Formula; Symmetry; Case; Theory; Remark; Substitutional energy [eV]
Rh2NiZn4; I4/mmm; Au substituting for Zn, 1 in 16; PET-MAD-S 1.6 (machine-learned potential); -; 1.1
Y₅Si₃; Fmmm, orthorhombic; Si-site Ga (10-fold site), 1/12 substitution; r2SCAN; -; 0.1
BaAuZnIn; R3m, rhombohedral; In-site Cd, 1/8 substitution; HSE06; -; 0.2
Ag₂CuAsS₄; I4̄, tetragonal; Ag-site Au (site 1 of 2), 1/8 substitution; PET-OMAD-S (machine-learned potential); -; 0.5
WMo₄S₈Se₂; Cm, monoclinic; S-site Br (site 4 of 8), 1/24 substitution; r2SCAN; doubtful: it includes the strain energy of another functional's geometry; 1.6
plattnerite (PbO₂); -; O-site Se, 1/16 substitution; WC; doubtful: it includes the strain energy of another functional's geometry; 2.1
Mg₃BN₃; P4/mmm, tetragonal; B-site Pb, 1/8 substitution; AM05; doubtful: it includes the strain energy of another functional's geometry; 6.7
HfVGa; Imma, orthorhombic; vanadium-site W, 1/12 substitution; PBEsol; doubtful: it relaxed to a cell whose proportions differ from the given one's by over 8%; 0.2
InSbSe4; P2/m; Br substituting for Se (next to 2 In, 1 Sb and 1 Se), 1 in 16; LDA; -; -1.1
Pd₃Cu₄; R3̄, rhombohedral; Cu-site Zn (next to 8 Cu), 1/16 substitution; GAM; -; -0.6
Ba₂AgZn₃In₄; C222, orthorhombic; In-site Ga (site 2 of 3), 1/12 substitution; PBEsol; -; 0.1
PbHfO3; P-1; F substituting for O (next to 3 Hf), 1 in 18; r²SCAN+rVV10; -; 1.0
FePt2Ni; P4/mmm; Co substituting for Fe, 1 in 8; BEEF-vdW; doubtful: it includes the strain energy of another functional's geometry; 0.6
TiPd₉Al₂; P4/mmm, tetragonal; Pd-site Pt (site 3 of 4), 1/36 substitution; r²SCAN-L; doubtful: it includes the strain energy of another functional's geometry; -0.1
SnGe₂Si₇; Imm2, orthorhombic; Si-site Co (site 4 of 7), 1/35 substitution; PET-OMat-S (machine-learned potential); -; 1.3
SnS₂; I4₁/amd, tetragonal; Sn-site Ca, 1/8 substitution; AM05; doubtful: it includes the strain energy of another functional's geometry; -0.5
wurtzite-stannite Cu₂HgSiSe₄; -; Hg-site Te, 1/4 substitution; N12; doubtful: it includes the strain energy of another functional's geometry; 1.7
Zr2TiGeO8; I-4; Sb substituting for Ge, 1 in 4; PBEsol; -; 2.9
In₂PSb; Pm, monoclinic; In-site Cd (site 4 of 6), 1/12 substitution; mBEEF; doubtful: it includes the strain energy of another functional's geometry; 0.5
SrMgIn3; I-4m2; Pb substituting for In (5-fold site), 1 in 15; vdW-DF-C09; doubtful: it includes the strain energy of another functional's geometry; 0.3
PtN₂; Pa3̄, cubic; N-site Ni, 1/16 substitution; r2SCAN; -; 3.7
CdCN2; R-3m; Hf substituting for Cd, 1 in 8; HSE06; doubtful: it includes the strain energy of another functional's geometry; -0.9
GaAl₃PAs₃; Pmm2, orthorhombic; Ga-site Hg, 1/4 substitution; PET-MAD-S 1.6+D3(BJ) (machine-learned potential); -; 1.5
SbN₂F₅; Immm, orthorhombic; N-site C, 1/8 substitution; r²SCAN+D3(BJ)-ATM; doubtful: the cell isn't fully relaxed; 4.5
Ag₆InSn; P6̄m2, hexagonal; Sn-site Sb, 1/6 substitution; HSE06; -; 0.1
ZrPd₆Si₄; P6̄m2, hexagonal; Pd-site Cd (11-fold site), 1/36 substitution; r2SCAN; doubtful; 2.0
Sn₃Ge₂S₂Se₈; P3̄m1, trigonal; S-site P, 1/6 substitution; r²SCAN+D3(BJ); doubtful: it includes the strain energy of another functional's geometry; 2.6
Nb₅Si₃; Fmmm, orthorhombic; Si-site Pd (9-fold site), 1/12 substitution; SevenNet-0 (machine-learned potential); -; 1.7
CeFe₂P₂; I4/mmm, tetragonal; Ce-site La, 1/5 substitution; r2SCAN; -; 0.1
CdHg5S2Te4; P3m1; P substituting for Te (site 3 of 4), 1 in 12; r2SCAN; -; 1.0
HfTi2NbN4; P4mm; B substituting for N (next to 1 Hf, 4 Nb and 1 Ti), 1 in 16; r²SCAN+SOC; doubtful: it includes the strain energy of another functional's geometry; 1.2
MgScIrPt; P4mm; Cd substituting for Mg, 1 in 8; r2SCAN; -; 1.1